We ran transition-state theory on rev-vdW-DF2//r2SCAN+rVV10 on the reaction O-H* + HfCl4 → O-HfCl3* + HCl at a full inhibitor layer of butanethiol (bound by BuSH + OH* → C4H9S* + H2O; 3.8 per nm²), less one molecule per cell, on HfO$_2$($\bar{1}$11) (monoclinic, hydroxylated, terminal OH 2.3/nm², bridging OH 2.3/nm²) (at a gas pressure of 10 Pa, in a 1.31 nm² simulation cell) (remark: not checked against measurements; from a constrained structure, not a true saddle; with estimated vibrations) and found that its log10 of the net rate per site in s⁻¹, ignoring competing reactions (150 °C) is 4.1, its log10 of the net rate per site in s⁻¹, ignoring competing reactions (250 °C) is 4.1 and its log10 of the net rate per site in s⁻¹, ignoring competing reactions (350 °C) is 4.1.